At the HSE06-D3(BJ)//r²SCAN+rVV10 with a ωB97M-V cluster correction level, the etch step (*O)3Si(CH3) + HF(g) + NH3(g) → (*O)3SiF + CH4(g) + NH3(g) (HF replacing CH3, with NH3 as the proton's relay) on α-cristobalite SiO$_2$(101) with 4.9 Si-CH$_3$ per nm² (A$_{cell}$ = 1.63 nm²) (remark: r2SCAN+rVV10 missed its lab check on barriers) shows a barrier height ΔE‡ above the adsorbed pre-reaction complex of 1.67 eV, a barrier height relative to the separated reactants of 0.80 eV and a reverse barrier height measured from the adsorbed product state of 2.76 eV.
According to RPBE//r²SCAN+rVV10, the reaction SiH2Cl* → SiHCl* + H* (decomposition of an adsorbed fragment; the group's H moves to a surface Si atom that is two bonds from its site, and its Si atom bonds to a surface Si atom that is bonded to its site) at two neighbouring rebonded atoms at a step's foot (Si-SiH2Cl and Si-Cl) on otherwise clean Si(001)-2×1 with rebonded SB steps (4.73 nm² cell) (remark: r2SCAN+rVV10 missed its lab check on barriers; a bare dimer is flat rather than buckled in some state; its electronic state is in doubt; the steps were kept buckled, though a level form with spins is lower in some methods) has a kinetic barrier, largest minimum-to-TS energy rise of 0.67 eV and an E$_a$,rev (largest minimum-to-saddle rise) of 1.05 eV.
At the HSE06-D3(BJ)//r²SCAN+rVV10 level, the reaction O-H* + InMe3 → O-InMe2* + CH4 (first ligand exchange) on hydroxylated m-HfO$_2$($\bar{1}$11) (2.3 terminal OH, 2.3 bridging OH and 2.3 H$_2$O per nm²) (in-plane supercell area 1.31 nm²) (remark: r2SCAN+rVV10 missed its lab check on barriers; other bonds change too) shows a ΔE‡ (from the adsorbed state) of 0.68 eV and an E$_a$,overall incl. desorption (largest energy increase from any state to a later one) of 0.68 eV.
According to ωB97M-V//r²SCAN+rVV10, the reaction GeH4(g) + Cl* → GeH3* + HCl(g) (exchange with a surface group; the two bonds swap partners) at a surface Ge atom on Ge(001) surface with a 2×1 surface unit cell and Cl termination (in-plane supercell area 2.56 nm²) (remark: not checked against measurements) has a ΔE‡ (from the adsorbed state) of 1.52 eV, a transition state energy with respect to the isolated reactants of 1.36 eV, an activation energy of the reverse reaction starting from the adsorbed products of 1.57 eV and an E$_a$,overall incl. desorption (largest energy increase from any state to a later one) of 1.52 eV.
At the HSE06-D3(BJ)//r²SCAN+rVV10 level, the ligand transfer F* + AlCl2(CH3) → Cl* + AlFCl(CH3), which hands Cl to a top Hf atom (originally bonded to 6 F) on HfF4(100) (1.52 nm² cell) (remark: r2SCAN+rVV10 missed its lab check on barriers) shows a ΔE‡ relative to the initial state of 0.09 eV, a TS energy relative to separated reactants of -1.38 eV, an E$_a$,rev (from the adsorbed products) of 0.47 eV and an E$_a$,overall (largest rise from any state to a later one, incl. desorption) of 1.83 eV.
According to RPBE//r²SCAN+rVV10, the reaction O-H* + SiI4 → O-SiI3* + HI (first ligand exchange) on hydroxylated Al$_2$O$_3$(0001) of the α phase, with 15.3 bridging OH groups per nm² (A$_{cell}$ = 1.37 nm²) (remark: r2SCAN+rVV10 missed its lab check on barriers) has an intrinsic activation energy (adsorbed state to transition state) of 1.65 eV, an E$_{TS}$ relative to the separated reactants of 1.91 eV, an E$_a$,rev from an intermediate of 2.06 eV and an overall ΔE‡ including the desorption step (greatest rise from any state to any that follows it) of 1.91 eV.
According to HSE06-D3(BJ)//r²SCAN+rVV10 with a CCSD(T) cluster correction, the reaction N-Si(SiCl3)(NH2)2* + NH3 → N-Si(NH2)3* + SiHCl3 (co-reactant's ligand exchange; following N-H* + Si2Cl6 → N-Si(SiCl3)Cl2* + HCl and then N-Si(SiCl3)Cl2* + NH3 → N-Si(SiCl3)Cl(NH2)* + HCl and then N-Si(SiCl3)Cl(NH2)* + NH3 → N-Si(SiCl3)(NH2)2* + HCl; the grafted Si is bonded to one NH of the surface; SiCl3 = trichlorosilyl) on β-Si$_3$N$_4$(0001) surface with 6.0 NH$_2$/nm² and 6.0 NH/nm² (A$_{cell}$ = 1.50 nm²) (remark: r2SCAN+rVV10 missed its lab check on barriers) has an intrinsic activation energy (adsorbed state to transition state) of 0.78 eV, an E$_{TS}$ relative to the separated reactants of 0.40 eV, an E$_a$,rev (from adsorbed products) of 1.37 eV and an overall ΔE‡ including the desorption step (greatest rise from any state to any that follows it) of 0.78 eV.
At the HSE06-D3(BJ)//r²SCAN+rVV10 level, the etch step *NH2 + *NH → *N + NH3(g) (NH3 forming from NH2 and a neighbouring NH; once the site has reacted with 3 HBr) on (10$\bar{1}$0) face of AlN with no preadsorbed species (A$_{cell}$ = 0.93 nm²) (remark: not checked against measurements; the initial surface may have a lower form) shows an activation energy barrier of 3.23 eV and a reverse barrier height measured from the adsorbed product state of 0.37 eV.
At the ωB97M-V//r²SCAN+rVV10 level, the ligand transfer F* + SiCl(CH3)3 → Cl* + SiF(CH3)3, which hands Cl to a top Li atom (originally bonded to 5 F) on (100)-oriented LiF surface (1.18 nm² slab cell) (remark: r2SCAN+rVV10 missed its lab check on barriers) shows a barrier height measured from the adsorbed state of 1.35 eV, a TS energy relative to separated reactants of 1.00 eV and an E$_a$,rev (from the adsorbed products) of 0.57 eV.
At the RPBE//r²SCAN+rVV10 level, the reaction O-H* + (O)2Ti(OiPr)2* → (O)3Ti(OiPr)* + iPrOH (later ligand exchange; following O-H* + Ti(OiPr)4 → O-Ti(OiPr)3* + iPrOH and then O-H* + O-Ti(OiPr)3* → (O)2Ti(OiPr)2* + iPrOH; the grafted Ti is bonded to two O of the surface) on hydroxylated anatase TiO$_2$(001) with 4.7 terminal OH/nm² (in-plane supercell area 1.28 nm²) (remark: r2SCAN+rVV10 missed its lab check on barriers; may be largely strain) shows a kinetic barrier, largest minimum-to-TS energy rise of 0.81 eV and an E$_a$,rev (largest minimum-to-saddle rise) of 0.12 eV.